DFT results

Task: estimate the r2SCAN result for TaPt intermetallic [#129] (-3% biaxial strain in the (100) plane) (remark: without LO-TO splitting).
Answer: maximum zone-center phonon frequency (no LO-TO splitting) 187 1/cm

Q: What does HSE12 give for RbNaLi2Te2 [P4mm]?
A: The theoretical Eg (direct) is 2.910 eV.

Q: What does PBEsol give for tetragonal yttrium dicarbide (+1% uniaxial strain along [110])?
A: The min. optical phonon freq. at Γ (imag. as negative) is 320.8 1/cm.

Q: What does r2SCAN+D3(BJ) give for NbW2S4Te2 [#8] (at 1.5 GPa)?
A: The volume per atom is 20.2 Å3/atom.

Q: What does r2SCAN give for LuSeF [#194]?
A: The formation enthalpy is -3.03 eV/atom.

Q: What does PBEsol give for Nb6PdGa intermetallic [#200]?
A: The volume per atom is 16.8 Å3/atom.

Task: estimate the PBEsol result for titanium tungsten carbide (TiWC2) [#160].
Answer: density of states within about 0.2 eV of the Fermi energy 0.066 states/eV per atom, VRH shear modulus G 233.5 GPa, E_VRH 566.7 GPa, stiffness matrix element C11 619.8 GPa, stiffness matrix element C12 166.2 GPa and stiffness matrix element C13 175.3 GPa

Q: What does optB88-vdW give for Mg2Pb3S3Se2 [R-3m]?
A: The effective mass of electrons is 0.30 mₑ.

Task: estimate the r2SCAN+SOC result for WRu3Al2 intermetallic [#123] (-1% biaxial strain in the (100) plane).
Answer: volume per atom 13.7 Å3/atom

Task: estimate the SevenNet-0 (machine-learned potential) result for Hf2Nb2CN3 [#164].
Answer: bulk modulus 303 GPa

Q: What does HLE17 give for B5P2AsBiSb [#1]?
A: The theoretical energy gap is 1.59 eV.

Q: What does PBEsol give for Ag4SnSb [P4/mmm] (+1% biaxial strain in the (110) plane)?
A: The min. optical phonon freq. at Γ (imag. as negative) is 42.85 1/cm.

Q: What does Stillinger-Weber (force field) give for Cd4S3Te [Cm] (-1.5% uniaxial strain along [100])?
A: The energy difference ΔE with respect to the unstrained lattice is 1.644 meV/atom and the σ_uniaxial (tensile > 0) is -1.282 GPa.

Q: What does r2SCAN give for BaGe2Te3 [#164]?
A: The formation enthalpy is -0.59 eV/atom.

Q: What does r2SCAN give for FeSi-type RuSi [P213] (+0.5% uniaxial strain along [110])?
A: The energy difference ΔE with respect to the unstrained lattice is 0.306 meV/atom and the σ_uniaxial (tensile > 0) is 1.498 GPa.

Q: What does EAM (force field) give for Pd7Cu [Fm-3m]?
A: The min. optical phonon freq. at Γ (imag. as negative) is 77.64 1/cm.

Q: What does PET-OMAD-S (machine-learned potential) give for Al3NPSb [#8]?
A: The volume per atom is 18.3 Å3/atom.

Task: estimate the PBEsol result for cesium sodium hydride (CsNaH2) [#160].
Answer: effective mass of electrons 0.40 mₑ

Q: What does optB88-vdW give for tungsten molybdenum silicide (WMoSi) [#59]?
A: The formation enthalpy is -0.14 eV/atom.

Task: estimate the N12 result for Ba2CaS3 [P-3m1].
Answer: volume per atom 28.5 Å3/atom

Q: What does r2SCAN give for MgCd3SeTe3 [#160] (+1.2% shear strain between [11-20] and [0001])?
A: The theoretical energy gap is 1.32 eV.

Task: estimate the r2SCAN result for Cs2KZrOH5 [#107] (+1% uniaxial strain along [100], other dimensions held).
Answer: energy difference ΔE with respect to the unstrained lattice 0.232 meV/atom and σ_uniaxial (tensile > 0) 0.353 GPa

Q: What does r2SCAN give for NaSe (sodium diselenide) [#71]?
A: The formation enthalpy is -0.92 eV/atom.
As measured, NaSe (P-62m) has a formation enthalpy of -194.2 kJ/mol.

Q: What does r2SCAN give for lanthanum platinum arsenide (LaPtAs) [#109] (+3% biaxial strain in the (110) plane, other dimensions held)?
A: The min. optical phonon freq. at Γ (imag. as negative) is 34.33 1/cm.